Computed values

crystal  space group  method  result
Cd3Hg2SeTe4  R3m  SevenNet-0 (machine-learned potential)  volume 35 Å³/atom
TaTi3Al8  Cm  DFT-PBEsol  energy of formation -0.4 eV/atom
BaZn2Si  P63/mmc  r²SCAN+SOC  calculated band gap 0.0 eV
CsNaMgPb  Ama2  DFT (r2SCAN)  density 3.842 g/cm³; mean distance to the nearest neighbour 3.239 Å; lattice constant a 6.716 Å; lattice constant b 9.075 Å; lattice constant c 10.99 Å; mean distance from the Na site to its 15 nearest neighbours 4.185 Å